Simulation summary

With rVV10, we obtain for a neutral Bi vacancy in YCu2Bi2Te2O4 (space group I4/mmm) (33-atom cell, from the pure elements) a formation energy of 4.61 eV.